DFT results

Ti3Co2IrAl6 in Cmmm | GGA-PBEsol (remark: doubtful: it relaxed to a cell whose proportions differ from the given one's by over 8%) | polycrystalline longitudinal sound velocity: 6.615 km/s | transverse elastic wave velocity in the polycrystal: 3.790 km/s | Debye temperature ΘD from the average sound velocity: 521.0 K
AuIn in P4/nmm | optB88-vdW | cell volume per atom: 23.9 Å³/atom
monoclinic NbW₂S₄Te₂ in Cm, at 1.5 GPa | BEEF-vdW | cell volume per atom: 21.1 Å³/atom
hexagonal Sb2Te in P-3m1 | BEEF-vdW | cell volume per atom: 34.2 Å³/atom